Calculated properties

crystal	case	theory	remark	q(E_F = E_VBM), 4H-SiC [e]	stable defect charge in the n-type limit (E_F = E_CBM) of 4H-SiC [e]
interstitial H near the interface of nitrided SiO2 on the polar faces of 4H-SiC	3.5 Å into the amorphous SiO2 from interface 1, the Si face, (0001), of 4H-SiC against nitrided SiO2, bonded to 1 O at charge +1, bonded to 1 Si at charge -1	TASK	one site in one model; shallow levels aren't counted; its depth differs with its charge	1	-1